DFT results

When the bcc W Σ13(510)[001] symmetric tilt GB with N solute (1.3 solute atoms per nm²) is calculated with RPBE (remark: the same calculation in r2SCAN missed its lab check), the lowest segregation energy E_seg,min with respect to the most stable solute site in bulk W (negative if bound) is -2.51 eV.